Simulation summary

When the reaction Ta((CH3)3CN)* → Ta* + (CH3)3CN* on Al-terminated Al3Ta(110) precovered with 17.2 Al per nm² (1.4 nm² cell) is calculated with r²SCAN+rVV10//rev-vdW-DF2 (remark: the same calculation in rev-vdW-DF2 missed its lab check on clean surfaces' barriers; the surface itself rearranges; the layer rearranges into a higher form than its reference, and a lower one may exist; an adsorbed state may be short-lived; the barrier may be far too high, as the path may not begin at the reactant's lowest pose; a lower path, on which other bonds change too, may exist; only an estimate, as no saddle converged), the E_a from the adsorbed reactant is 2.30 eV.
We ran optB86b-vdW on r²SCAN geometries on Rh migration by the vacancy mechanism in HfB2 (P6/mmm) (on Hf's site, paired with a vacancy of Hf) (remark: the same calculation in r2SCAN missed its lab check; may not be converged with the cell's size) and found that its Q at fixed vacancy concentration is 4.47 eV.
We ran r²SCAN on HSE06 geometries on the Ge–Ca complex (Ge_{Y}–Ca_{Y}) in cubic Y2O3 (No. 206) (charge +1, spin 1/2, on the Y site with 6 O at a mean 2.28 Å and the Y site with 6 O at a mean 2.28 Å, about C1 symmetry, nucleus: O with 1 Ge at 1.81 Å and 3 Y at 2.46 to 2.68 Å, 2.76 Å from the atom with the most spin) and found that its oxygen-17 quadrupole coupling constant (QCC) is -6.07 MHz and its spin-up minus spin-down electron count in the atom's Voronoi cell is 0.067 electrons.
When the etch step (*O)SiF3 + H2O(g) → *OH + SiF3(OH)(g) (H2O breaking the last Si-O back bond; once the site has reacted with 2 HF) on amorphous SiO2 with a surface concentration of 1.4 free –OH sites/nm² (at the Si that starts bonded to F at 1.56, F at 1.57, F at 1.58 and O at 1.59 Å, whose 1.59 Å bond breaks, 1.45 nm² cell) is calculated with transition-state theory on rev-vdW-DF2//r²SCAN+rVV10 (remark: r2SCAN+rVV10 missed its lab check on barriers; a higher saddle may lie on the way; one patch of a glass that a learned potential made; one site of one small amorphous model; the surface is metastable, as it has a lower form), the decadic logarithm of the barrier-crossing frequency per vacant site in s⁻¹ from the gas at 1 Torr and 25 °C is -4.2, the decadic logarithm of the barrier-crossing frequency per vacant site in s⁻¹ from the gas at 1 Torr and 250 °C is -1.8, the decadic logarithm of the barrier-crossing frequency per vacant site in s⁻¹ from the gas at 1 Torr and 600 °C is -0.4, the log10 of the elementary-step rate constant in s⁻¹ from the adsorbed state at T = 25 °C is -0.5, the log10 of the elementary-step rate constant in s⁻¹ from the adsorbed state at T = 250 °C is 5.2 and the log10 of the elementary-step rate constant in s⁻¹ from the adsorbed state at T = 600 °C is 8.3.
When an In atom (bonded to 6 O; 2.51 Å from the defect) at interstitial H (charge -1; as a hydroxyl; nearest metals Ga at 2.3 Å, In at 2.4 Å, In at 2.5 Å, In at 2.7 Å and In at 2.8 Å) in amorphous In-Ga oxide (In:Ga = 2:1) is calculated with HSE06 on r²SCAN geometries (remark: such values missed their lab check, which had only other elements; a learned potential made the glass; it may ionize in a larger cell; metals trap two of the electrons, and in HSE06 such forms are almost never as stable as charge +1), the ¹¹⁵In quadrupole coupling C_Q (eQV_zz/h) is 263 MHz.
When copper incorporated on the ruthenium sublattice at the Σ5 (210) symmetric tilt grain boundary about [001] in CsCl-type RuAl (2.51 solute atoms per nm²) is calculated with r²SCAN + Landauer transport (remark: this method missed its lab check on pure metals' clean boundaries; the solute hardly binds there; the solute's site lies off the boundary plane; may not be converged), the increase in resistance-area product over the clean boundary is 0.060 fΩ m², the resistance-area product is 1.87 fΩ m², the mean reflection coefficient for electrons is 71.4 % and the Landauer–Büttiker conductance per unit area is 0.3820 ×10¹⁵ S/m².
We ran r²SCAN on HSE06 geometries on an Y-for-Ge substitution in α-quartz GeO2 (charge 0, spin 1/2, about C1 symmetry, nucleus: Ge with 4 O at 1.74 Å, 3.69 Å from the atom with the most spin) (remark: a lower, rearranged state exists; the sign means little, as η is near 1) and found that its germanium-73 quadrupole coupling constant (QCC) is 10.0 MHz.
When the band of the scissor of BH2 bonded to Si and Sn (one mode per cell) at the reacting site after the step BH3(g) → BH2* + H* (at the two atoms of one dimer (bare Si and bare Sn)) on clean Si(001)-2×1 (2.4 nm² cell) is calculated with GGA-PBEsol (remark: not checked against measurements; the product may have lower forms; rough, from few k-points), the IR intensity per cell summed over both in-plane directions is 16 km/mol.
When the [NiF4(H2O)2]⁻/[NiF4(H2O)2]²⁻ redox couple in water is calculated with r²SCAN-D4/SMD//B3LYP-D4 with 12 explicit outer waters (remark: the method's mean absolute error on like measurements is 0.30 V; a species may have a lower form), the standard reduction potential vs. SHE is 1.65 V.
We ran HSE06 on the N–Ga complex (N_{As}–Ga_{As}) in zinc-blende GaAs (in its lowest form at each charge) and found that its relaxation volume for q = -2, E_F at the VBM is -23.0 Å³, its defect relaxation volume in charge state -2 at E_F = E_CBM is -60.8 Å³, its min. slope of formation energy vs. (001) biaxial tensile strain across orientational variants of the defect, q = -2, E_F = VBM is 115 meV/%, its (dE_f/dε_∥)_max over orientations, (001) biaxial strain, tension positive, q = -2, E_F = E_VBM is 128 meV/%, its strain derivative of the defect formation energy for uniaxial stress along [110] (tensile strain positive), charge state -2, E_F at the VBM, minimum over defect orientations is 50 meV/% and its maximum strain derivative of the defect formation energy over orientations, uniaxial tension along [110], charge state -2, Fermi level at the VBM is 67 meV/%.
When the TS of the ligand exchange NbI5(g) + SiH(CH3)3(g) → NbHI4(g) + SiI(CH3)3(g) (singlet path) is calculated with ωB97X-D3(BJ), the Si-I distance (forming bond) is 2.76 Å and the Mayer bond order (MBO) of the Si–I bond being formed is 0.59.
When a cluster of 4 Mn atoms on a MoSe2 monolayer (lowest form found, unreacted with the surface) is calculated with rev-vdW-DF2 (remark: the same calculation in r2SCAN+rVV10 missed its lab check; rests on an intact structure that is metastable against reacting with the surface), the energy to remove one atom from the cluster as an isolated adatom is 1.37 eV and the fragmentation energy, N → 2 + 2 atoms, both fragments adsorbed is 2.10 eV.
We ran harmonic transition-state theory on r²SCAN+rVV10//rev-vdW-DF2 on the reaction MoO2Br2* + Si* → MoO2Br* + SiBr* on Si-terminated Mo3Si(110) precovered with 8.9 Si per nm² (1.35 nm² cell) (remark: the same calculation in rev-vdW-DF2 missed its lab check on clean surfaces' barriers; the surface itself rearranges; only an estimate, as no saddle converged; may be too fast, as any rise to the separated fragments isn't counted) and found that its log10 k_fwd (s⁻¹ per site, unit coverages) at 200 °C is 8.3, its log10 k_fwd (s⁻¹ per site, unit coverages) at 300 °C is 9.1 and its log10 k_fwd (s⁻¹ per site, unit coverages) at 400 °C is 9.6.
We ran ωB97M-V/SMD//B3LYP-D4 on Si–O bond cleavage by aqueous H2PO4⁻ in the low-k organosilicate cluster model Si(CH3)2(OH)-OSi(OH)3 (3 further explicit waters, etchant at 1 mol/L, associative path) (remark: this method missed its lab check; a lower path may exist) and found that its Δ‡G at 25 °C (greatest increase from the reactants or any preceding local minimum) is 103.0 kJ mol⁻¹, its log10 of the reaction rate per bond in 1/s from the Eyring equation at 25 °C with 1 M etchant is -5.2 and its log_10 of the per-bond second-order Eyring rate constant (M⁻¹ s⁻¹) at 25 °C in the dilute limit is -3.5.
When the reaction Rh(acac)(cod)* → Rh(cyclo[CCH2CH2CHCHCH2CH2CH])(acac)* + H* on Rh(211) precovered with 11.2 H per nm² (1.78 nm² cell, acac: acetylacetonate, cod: 1,5-cyclooctadiene) is calculated with harmonic transition-state theory on RPBE//rev-vdW-DF2 (remark: may be too fast, as any rise to the separated fragments isn't counted; the reactant is unbound in this method, so this means little), the 200 °C forward rate constant, log10(k/s⁻¹) is 13.0, the 300 °C forward rate constant, log10(k/s⁻¹) is 13.1 and the 400 °C forward rate constant, log10(k/s⁻¹) is 13.1.
When gaseous Mo(CH3N(CH3)NH)(N(CH3)2)3 is calculated with PBE0-D3(BJ)//ωB97X-D3(BJ), the spin-splitting energy E(S = 1) − E(S = 0) is 11.2 kJ mol⁻¹.
When the Ca–Al complex (Ca_{Ga}–Al_{Ga}) in wurtzite GaN (charge -1) is calculated with r²SCAN (remark: such values missed their lab check, which had only other elements), the initial-state shift in Ga 2p core-electron binding energy (ΔCEBE) from its perfect-crystal value, for a single atom 2.7 Å from the defect center is -0.47 eV, the initial-state shift in Ga 2p core-electron binding energy (ΔCEBE) from its perfect-crystal value, for a single atom 2.8 Å from the defect center is -0.47 eV, the initial-state shift in Ga 2p core-electron binding energy (ΔCEBE) from its perfect-crystal value, for a single atom 3.6 Å from the defect center is -0.47 eV, the initial-state shift in Ga 2p core-electron binding energy (ΔCEBE) from its perfect-crystal value, for a single atom 4.1 Å from the defect center is -0.24 eV, the initial-state Ga 2p core-level binding-energy shift relative to the perfect crystal, averaged over 3 atoms 4.2 Å from the defect center is -0.23 eV and the initial-state shift in Ga 2p core-electron binding energy (ΔCEBE) from its perfect-crystal value, for a single atom 4.8 Å from the defect center is -0.28 eV.
We ran HSE06 on r²SCAN geometries on an H atom (of a hydroxyl; nearest O at 0.986 and 1.80 Å; its O has Zn at 2.02 Å (which has 4 O), In at 2.21 Å (6 O), In at 2.42 Å (5 O)) at interstitial H (charge -1; as a hydroxyl; nearest metals Zn at 2.5 Å, Zn at 2.5 Å, Zn at 2.6 Å, Zn at 2.7 Å and In at 2.9 Å) in amorphous In-Zn mixed oxide with a molar In-to-Zn ratio of 1:5 (remark: such values missed their lab check, which had only other elements; a learned potential made the glass; it may ionize in a larger cell; metals trap two of the electrons, and in HSE06 such forms are almost never as stable as charge +1; includes a lasting rearrangement of the glass) and found that its ²H C_Q is 0.234 MHz and its quadrupolar asymmetry parameter η_Q is 0.03.
We ran r²SCAN on a Ga atom (bonded to 5 O; 3.22 Å from the defect) at an O vacancy with one H 2.7 Å away (charge -1; as H on metal; the missing O was bonded to 2 In and 1 Ga; the metals nearest to the vacant site are In at 1.5 Å, Ga at 1.7 Å, In at 2.9 Å, Zn at 3.2 Å and In at 3.3 Å) in amorphous In-Ga-Zn oxide (In:Ga:Zn = 3:1:1) (remark: such values missed their lab check; a learned potential made the glass; metals trap two of the electrons, and in HSE06 such forms are almost never as stable as charge +1; includes a lasting rearrangement of the glass) and found that its ⁷¹Ga C_Q is -15.8 MHz and its quadrupolar asymmetry parameter η_Q is 0.26.
When an H atom (of a hydroxyl; nearest O at 0.973 and 2.23 Å; its O has In at 2.17 Å (which has 5 O), Zn at 2.25 Å (5 O), In at 2.37 Å (5 O)) at an O vacancy holding two H (charge +2; as one H on metal and a hydroxyl; the missing O was bonded to 1 In and 2 Zn; nearest metals Zn at 1.9 Å, Zn at 2.0 Å, In at 2.2 Å, Zn at 2.7 Å and Zn at 3.1 Å) in amorphous 5:1:6 indium-gallium-zinc oxide is calculated with r²SCAN (remark: such values missed their lab check, which had only other elements; a learned potential made the glass), the ²H C_Q is 0.277 MHz and the quadrupolar asymmetry parameter η_Q is 0.06.
When Pb_Au at the Σ7 (321)[-111] STGB in fcc Au (one Pb atom per 0.32 nm² of boundary, pulled along its normal at 0 K with the lateral lattice held, 44-site bicrystal 5.1 Å across at its narrowest with boundaries 12 Å apart, strain counted from the clean bicrystal's length, tension positive) is calculated with GGA-PBEsol (remark: a rearranged structure's, as it has already given way in part), the normal stress at 27% strain is 9.7 GPa and the normal stress at 30% strain is 7.5 GPa.
When an O atom (neighbours Ga at 1.84 Å (which has 4 O), Ga at 1.88 Å (5 O), Ga at 1.93 Å (5 O)) in amorphous 1:4:1 indium-gallium-zinc oxide (defect-free, quenched sample 8, 1 eV broadening, energy scale calibrated to ZnO's measured peak) is calculated with r²SCAN with half a core hole (remark: such values missed their lab check; a learned potential made the glass), the leading-edge position of the O K-edge XAS at σ_abs = 0.25 Mb is 533.14 eV, the centre of gravity of the oxygen K-edge X-ray absorption spectrum over 528–548 eV is 539.60 eV, the oxygen K-edge absorption peak energy (1st of 4 peaks) is 535.5 eV, the position of the 2nd of 4 oxygen K-edge absorption peaks is 538.4 eV, the energy position of peak 3 of 4 in the O K-edge absorption spectrum is 539.9 eV and the position of the 4th of 4 absorption peaks at the O K edge is 543.9 eV.
We ran ωB97M-V/SMD//B3LYP-D4 on the aqueous cleavage of the Si-O bond of Si(OH)2F-OH by two HF (3 further explicit waters, etchant at 1 mol/L, its parts already together, an alternative to the lowest path found, associative path) (remark: this method missed its lab check) and found that its Δ‡G at 25 °C (greatest increase from the reactants or any preceding local minimum) is 46.1 kJ mol⁻¹.
When the Zn–Ga complex (Zn_{Al}–Ga_{Al}) in w-AlN (charge +1, spin 1, about Cs symmetry, nucleus: N with 3 Al at 1.91 Å and 1 Zn at 2.15 Å, with the most spin) is calculated with r²SCAN on HSE06 geometries, the ¹⁴N nuclear quadrupole coupling constant is 4.14 MHz and the spin-up minus spin-down electron count in the atom's Voronoi cell is 0.472 electrons.
We ran RPBE//r²SCAN+rVV10 on the reaction O-H* + Ti(NMe2)4 → O-Ti(NMe2)3* + HNMe2 (first ligand exchange) on Si0.5Ge0.5(100) with OH on the Si end and H on the Ge end of every dimer, alternating sides along the dimer row (1.22 nm² cell) (remark: r2SCAN+rVV10 missed its lab check on barriers; one random arrangement of the alloy) and found that its energy barrier measured from the adsorbed state is 0.06 eV, its E_TS relative to separated reactants is 0.42 eV, its E_a,rev (from adsorbed products) is 0.36 eV and its overall kinetic barrier for reaction and desorption (largest cumulative climb between any state and a later one) is 0.42 eV.
When a freestanding HfO2 membrane with (101) faces and 8 cation layers, derived from the polar oIII polymorph (Pca2_1) (polar axis c, with 1 × (O replaced by 2 Cl) on each face per 36 Å² cell) is calculated with r²SCAN+rVV10 (remark: not checked against measurements; it may have no barrier to the lower form; only metastable; the k-mesh can miss a band edge), the ionization energy at the positive polar face is 6.35 eV, the E_vac − E_VBM at the negative polar surface is 8.42 eV, the electron affinity (positive polarization face) is 3.53 eV, the E_vac − E_CBM at the negative polar face is 5.59 eV and the calculated E_gap (counting any surface states) is 2.82 eV.
When a Co-for-La substitution in hexagonal La2O3 (No. 164) (charge -1, spin 3/2, about C3v symmetry, nucleus: La with 7 O at 2.33 to 2.81 Å, 3.3 Å from the atom with the most spin, mean of 3 alike) is calculated with PBEsol on HSE06 geometries (remark: hardly checked against measurements for such a metal; the isotropic part lacks core polarization), the ¹³⁹La Fermi contact hyperfine coupling is -0.17 MHz and the b(¹³⁹La) (A∥ = a_iso + 2b) is 0.25 MHz.
We ran r²SCAN on HSE06 geometries on the Zr–Ga complex (Zr_{Al}–Ga_{Al}) in α-Al2O3 (charge 0, spin 1/2, about C1 symmetry) (remark: this charge is never the stable one) and found that its total spin population on the Al atoms is 0.03 electrons, its total spin population on the Ga atoms is 0.00 electrons, its total spin population on the O atoms is 0.27 electrons and its total spin population on the Zr atoms is 0.70 electrons.
We ran r²SCAN ΔSCF on r²SCAN+rVV10 geometries on a surface As atom (bonded to H, 2 Ga and In; 0.6 Å below the adsorbate-free surface's top heavy atom) beside reacted HCl (split into Cl (on In) and H (on As)) on bare, unpassivated (110) In0.5Ga0.5As (coverage 0.69 per nm²) (remark: its lab check passed, but had no case like this; the alloy is an ordered stand-in; its calibration, in a metal, may not carry over; other products may be lower) and found that its E_B(As 3d5/2) (adsorbate-free surface E_vac = 0, calibrated to one experimental line) is 46.23 eV.
When the vacancy–C complex (Vac_{S}–C_{S}) in molybdenite (MoS2) (No. 194) (2H polytype, at the measured lattice, charge 0, C3v symmetry, local vibrational mode: the 2nd highest of 2) is calculated with r²SCAN, the harmonic frequency is 534 cm⁻¹ and the harmonic vibrational wavenumber after ¹²C → ¹³C isotopic substitution of the defect's C is 519 cm⁻¹.
When the gas-phase protolysis MoI4 + H2O2 → Mo(OOH)I3 + HI is calculated with PBE0-D3(BJ)//ωB97X-D3(BJ) (remark: the same calculation in ωB97M-V missed its lab check on activation energies), the transition-state enthalpy relative to the separated reactants at 298 K for the triplet pathway is 26.5 kJ mol⁻¹.
We ran r²SCAN+rVV10//rev-vdW-DF2 on the reaction 23 Mo2N(s) + Mo(C6H6)2(g) → 12 Mo2C(s) + 23 MoN(s) + 6 H2(g) (remark: this method missed its lab check, putting depositions too far uphill) and found that its reaction energy from total electronic energies is -8.81 eV, its Gibbs free energy change at 200 °C for gaseous reactants and products each at 1 bar is -11.66 eV, its Gibbs free energy change at 300 °C for gaseous reactants and products each at 1 bar is -11.96 eV and its Gibbs free energy change at 400 °C for gaseous reactants and products each at 1 bar is -12.25 eV.